Computed values

r²SCAN+rVV10 predicts that CoHf₆N₄ (space group Cmcm) has a bulk modulus of 226 GPa.

r²SCAN+rVV10 predicts that SnSiTe₃(10-13) surface (space group P-31m) has an E_surf of 0.3 J/m^2.